First-principles data

We ran DFT-r2SCAN on an Bi atom inserted into amorphous Si3N4 (charge +2, mean over cells' lowest sites) (remark: a learned potential made the glass; the guest binds to a flaw of the glass in some cells) and found that its electrons lost by Bi according to Bader charge analysis is 1.21 e and its total magnetic moment is 1 μ_B.
We ran r2SCAN+rVV10 on one Bi atom on free-standing monolayer 1H-WSe2 with one W vacancy (where it lands from below) and found that its electrons lost by Bi according to Bader charge analysis is 0.87 e, its site-projected moment of Bi (Hirshfeld scheme) is 0.07 μ_B, its total magnetic moment is 3 μ_B and its shortest Bi–Se interatomic distance is 2.62 Å.
We ran r2SCAN+rVV10 on Bi single atom on freestanding 1H-MoS2 (monolayer) with a 21.8° tilt grain boundary of 5-7 dislocation cores and S-S bonds (where it lands) and found that its electrons lost by Bi according to Bader charge analysis is 0.57 e, its site-projected moment of Bi (Hirshfeld scheme) is 1.71 μ_B, its total magnetic moment is 1 μ_B and its shortest Bi–S interatomic distance is 2.55 Å.
We ran DFT-r2SCAN on a single Bi atom inserted into an organosilicate glass network (SiCOH) with a 2:3 ratio of methyl groups to Si atoms (charge 0, mean over cells) (remark: the glass is a bond-switching model) and found that its q_Bader(Bi) at the starting point of migration is 0.31 e, its initial-state total magnetic moment for migration is 2 μ_B, its closest-atom distance from Bi at the starting site for migration is 2.60 Å and its strain energy of the amorphous host at the initial state of the hop is 2.27 eV.
We ran DFT-r2SCAN on substitutional Bi on the N site at the (11-20) prismatic stacking fault in gallium nitride (space group P63mc) (with a shift of 1/2[1-101], charge 0) and found that its Bader charge of Bi at the site nearest the fault plane is -0.66 e, its distance between bismuth and its closest atom, for Bi on the site nearest the fault plane is 2.437 Å, its Bader charge of Bi far from the fault is -0.75 e, its Bi nearest-neighbour distance far from the fault plane is 2.417 Å and its relaxation volume Ω_rel in the bulk-like region distant from the fault is 26.6 Å³.
When cleavage through a sheet of Bi on Si sites in the (100) plane of Si (space group Fd-3m) (1.69 Bi per nm² or 1 per 4 primitive cells of the plane, neutral cell, cut between atomic planes 1.36 Å apart, with Bi on the relaxed surface after cleaving) is calculated with DFT-r2SCAN, the QTAIM atomic charge q(Bi) is 0.09 e, the d_min(Bi-Si) is 2.682 Å, the z(Bi) − z(topmost host atom) is 0.57 Å and the Bi magnetic moment is 0.03 μ_B.
We ran r2SCAN+rVV10 on one Bi atom on free-standing graphene with a divacancy whose 4 rim atoms are replaced by N (where it lands) and found that its electrons lost by Bi according to Bader charge analysis is 1.69 e, its site-projected moment of Bi (Hirshfeld scheme) is 0.00 μ_B, its total magnetic moment is 0 μ_B and its shortest Bi–N interatomic distance is 2.23 Å.
We ran r2SCAN+rVV10 on one Bi atom on free-standing monolayer 1T-PtS2 with one S vacancy in the upper face (where it lands from below) and found that its electrons lost by Bi according to Bader charge analysis is 0.95 e, its site-projected moment of Bi (Hirshfeld scheme) is 0.47 μ_B, its total magnetic moment is 1 μ_B, its shortest Bi–S interatomic distance is 2.51 Å and its shortest Bi–Pt interatomic distance is 2.75 Å.